Compound  Symmetry  System  Method  Remark  Result  experiment
trigonal In2AlAs3  P3m1, no. 156  neutral missing As atom (v_As) (next to 3 Al and 1 In), 24-atom cell  PBEsol  doubtful: the moment doesn't fit the electron count, so bands are partly filled on this k-mesh  total magnetic moment per cell 0.761 Bohr magnetons; maximum site-projected spin moment 0.040 Bohr magnetons  -
monoclinic SnGe2STe2  Cm, no. 8  (010) surface, 8.4 Å film  PET-MAD-S 1.6 (machine-learned potential)  -  surface energy per unit area 0.3 J/m²  -
cubic KPb2  Fd-3m, no. 227  neutral missing Pb atom (v_Pb), 24-atom cell, K-rich  PBEsol+D3(BJ)  -  E_f 0.8 eV  -
SnGe2N4  P21/m  neutral Ge vacancy (site 1 of 2), 28-atom cell  r2SCAN  -  mean outward NN displacement Δr around the defect 0.072 angstrom; maximum host-atom displacement 0.455 angstrom  -
tetragonal HfGeO4  I41/a, no. 88  -  PBEsol  -  unit-cell edge length a 4.843 angstrom; lattice constant c 10.44 angstrom; crystal density 8.551 g/cm^3; average nearest-neighbor distance 1.836 angstrom; separation of the closest pair of atoms 1.780 angstrom  a = 4.85, c = 10.5 Å (scheelite)
tetragonal InP  I-4m2, no. 119  Pb at the In position (Pb_In), under -0.5% of biaxial strain in the (001) plane, 1 in 16  PBE+D3  -  calculated ε(lowest unoccupied) − ε(highest occupied) 0.000 eV  -
RuFe2  Fmmm  -  SevenNet-0 (machine-learned potential)  -  lowest zone-center optical phonon frequency (negative if imaginary) 74.25 cm-1  -
monoclinic Ni2GeSi  P21/m, no. 11  (001) surface, 11.5 Å film  LDA  doubtful  electronic DOS in a window of about ±0.2 eV centered on the Fermi energy 0.452 states/eV per atom  -
orthorhombic VPtNi  Imm2, no. 44  (100) surface, 4.0 Å film  PBEsol  -  electronic DOS in a window of about ±0.2 eV centered on the Fermi energy 1.518 states/eV per atom  -
orthorhombic FePtNi2  Pmmm, no. 47  (110) surface, 6.2 Å film  vdW-DF-cx  -  electronic DOS in a window of about ±0.2 eV centered on the Fermi energy 1.056 states/eV per atom; spin polarization around the Fermi energy -62.80 %; maximum site-projected spin moment 3.025 Bohr magnetons  -
3R-CuAlO2  -  Zn at the Cu position (Zn_Cu), 1 in 7  PBEsol  -  calculated maximum gap around the Fermi energy 1.072 eV; calculated ε(lowest unoccupied) − ε(highest occupied) 0.000 eV  -
monoclinic Ta4WTiC6  C2/m, no. 12  -  SevenNet-0 (machine-learned potential)  without LO-TO splitting  highest optical phonon frequency at Γ 619 cm-1  -